First-principles data

compound; space group; case; theory; remark; result
PtCu3; Pm-3m; Y substituting for Pt, 1 in 8; r2SCAN+SOC; -; N(E) within ~0.4 eV of E_F 0.381 states/eV per atom
BaLu2O4; I41/amd, #141; P_{O}, 1/16 substitution; HSE06; -; "unit-cell parameter a 7.006 Å; c-axis lattice parameter 9.864 Å; average of the 4 shortest interatomic distances from the doping site 2.746 Å; ΔV/V (per-atom volumes) 2.783 %"
(110)-oriented WTiO4 surface; Pmc21, #26; 3.6 Å thin film; BLYP; doubtful: it includes the strain energy of another functional's geometry; E_surf 0.34 J/m^2
Ta4Mn6NiAu; P-3m1; -; MACE-MPA-0 (machine-learned potential); -; formation energy -0.15 eV/atom
Rh5Ge7; I4mm, #107; Va_{Ge}^{×} (site 3 of 3), simulation box of 36 atoms; r²SCAN; -; "mean outward displacement of first-shell atoms from the defect site 0.114 Å; max. displacement of host atoms 0.261 Å"
Ta2NbP; -; (010)-oriented slab, thickness: approx. 14 Å, indexing: ordered cell, substitution: Mo for outermost Nb; LDA; -; N(E) within ~0.2 eV of E_F 0.654 states/eV per atom
NbZn2Ga; P4/mmm; neutral Zn-on-Nb antisite, 32-atom cell, from the pure elements; optB88-vdW; doubtful: it includes the strain energy of another functional's geometry; formation energy 2.23 eV
WSnS2Se2; Cm, #8; -; HSE06; -; N(E) within ~0.2 eV of E_F 0.247 states/eV per atom